compound  space group  functional  ρ_calc [g/cm3]  average distance from each atom to its closest neighbor [Å]  a [Å]  length of lattice vector c [Å]  average Ag-site bond length (4 nearest neighbors) [Å]
SrMnAgP  P4/nmm  r2SCAN  5.661  2.614  3.794  11.47  2.683